Calculated properties

According to r2SCAN+rVV10, a 2-atom Ru cluster on monolayer 1T-SnS2 (remark: this method missed its lab check; reactions weren't searched for, so a lower one may exist) has an energy difference E(surface bonds broken) − E(lowest intact form) of -2.67 eV.
At the rev-vdW-DF2 level, Co(CH3C(O)CHC(CH2)O)(acac) adsorbed on Si-terminated CoSi2(111) (acac: acetylacetonate) shows a nearest surface Si distance from adsorbate Co of 2.25 angstrom, a shortest adsorbate-surface Co-Co bond length of 2.43 angstrom, a nearest surface Si distance from adsorbate C of 2.00 angstrom, a nearest surface Si distance from adsorbate O of 1.77 angstrom, a nearest surface Co distance from adsorbate O of 2.07 angstrom and a longest C-C bond length in the adsorbate of 1.51 angstrom.
At the HSE06-D3(BJ)//r2SCAN+rVV10 level, the etch step (*Si)2SiF2 + HF(g) → (*Si)SiF3 + *SiH (HF breaking the Si-Si back bond; once the site has reacted with 1 F2) on Si(100) 2×1 with both atoms of every dimer bearing one F (1.18 nm² supercell) (remark: not checked against measurements) shows a reactant adsorption energy before reaction (negative means binding) of -0.26 eV and a reaction energy from the separated reactants to the product of -1.08 eV.
At the transition-state theory on r2SCAN+rVV10 level, tetrakis(dimethylamido)titanium adsorbed on a full inhibitor layer of bis(dimethylamino)dimethylsilane (bound by SiMe2(NMe2)2 → SiC6H17N2* + ½ H2; 1.9 per nm²) on bare Ru(0001) (1.57 nm² cell, gas at 10 Pa) (remark: not checked against measurements; with estimated vibrations) shows a lg θeq for molecular adsorption at 250 °C, with no reactions considered of -9.1.
According to harmonic transition-state theory on r2SCAN+rVV10//rev-vdW-DF2, the reaction Ir(C2H4)(Cp)* → Ir(Cp)* + C2H4* on Al/Ir-terminated IrAl(110) (remark: the same calculation in rev-vdW-DF2 missed its lab check on barriers) has a log10 k_fwd (s⁻¹) at 200 °C of -0.5, a log10 k_fwd (s⁻¹) at 300 °C of 2.1, a log10 k_fwd (s⁻¹) at 400 °C of 3.9 and a log10 of the site-normalized backward rate constant in s⁻¹ at unit coverages, 300 °C of -3.1.
According to DFT (PBEsol), Gd-doped monoclinic ZrO2 (P21/c) with Gd on 6.25% of cation sites and charge-compensating vacancies on 1.56% of O sites (coherent with the (001) plane of the polar phase at +3% biaxial strain, in its own most stable orientation, one SQS supercell (Zr30Gd2O63)) (remark: not checked against measurements) has a shortest cell edge in the pseudocubic setting of 5.138 angstrom, a middle pseudocubic lattice parameter of 5.229 angstrom and a max(apc, bpc, cpc) of 5.420 angstrom.
At the r2SCAN+rVV10 level, the removal of one surface atom as H2O(g) on initially bare rutile TiO2(110), after adsorbing 2.6 HBr per nm² (1.15 nm² cell) (remark: not checked against measurements; an upper bound; sensitive to the slab's thickness) shows an energy required for removal at the least strongly held site found, any ligands being taken from the surface of 2.31 eV.
At the DFT (PBEsol) level, o-ZrO2 (Pca2₁, polar) ((001) film, 0% biaxial strain, single domain, axis 1 = long axis, axis 3 ∥ P (fluorite reference)) (remark: not checked against measurements) shows an effective piezoelectric coefficient d33,f of a clamped film along the film normal of -4.30 pm/V.